Computed values

HfMn4Mo (F-43m) was studied in r2SCAN (remark: metallic, and in good metals electrons carry most of the heat), where its Pugh's ratio B/G equals 1.32, its longitudinal sound velocity equals 4.90 km s⁻¹, its transverse acoustic velocity equals 3.01 km s⁻¹, its average elastic wave velocity vm equals 3.32 km s⁻¹, its Debye temperature TD equals 402 K and its κ_min equals 1.0 W m⁻¹ K⁻¹.